crystal	space group	case	functional	interaction energy of the pair (negative for attraction) [eV]
monoclinic Pt16Au2Ag9	Cm	middle impurity pair	EAM (force field)	-0.052
triclinic Al5SiAs2Sb4	P1	dopants close together	PET-MAD-S 1.6 (machine-learned potential)	0.224